Simulation summary

formula  symmetry  system  method  remark  CBM effective mass [m_e]
Cs₂HgS₄Sn  C2, #5  -  rSCAN  -  0.42
BaLuAgS3  Cmcm  +1% biaxial strain in the (001) plane, other dimensions held  DFT (r2SCAN)  -  0.64
C₁₀H₁₂N₂O₄  P1̄, #2  -  r2SCAN+D3(BJ)  doubtful  4.19
Bi₂ClLaO₄  P4/mmm, #123  (001) in-plane biaxial strain of +1%  r2SCAN+rVV10  -  0.29
SrPbZn2O2S2  P3m1  -  r2SCAN+rVV10  -  0.30
ordered CsLaTe₀.₅Se₁.₅  P3m1, #156  (112̄0) in-plane biaxial strain of +3%  hybrid DFT (HSE06)  doubtful  0.56
C14H12Br4  P-1  at 0.5 GPa  HSE06+D3  -  1.02
C₂H₄S₂  Pna2₁, #33  +2.25% shear, axes [010] and [100]  r2SCAN+D3(BJ)  doubtful: the cell may not be fully relaxed  2.38
C₂₆H₈F₄N₄S₂  P2₁/c, #14  -  rVV10  doubtful: the gap is so narrow that the bands may be inverted  1.77
ordered Rb₀.₅Na₀.₅PbSb₀.₂₅As₀.₇₅  Cm, #8  +2% biaxial strain in (001), no Poisson relaxation  DFT-PBEsol  doubtful: the gap is so narrow that the bands may be inverted  0.25
BiFO  R3̄m, #166  +4.5% shear, axes [11̄00] and [0001]  PBEsol+D3  doubtful  0.55
Hf3S5Se  Cm  +0.75% shear strain between [010] and [100]  HSE06+D3  doubtful  0.57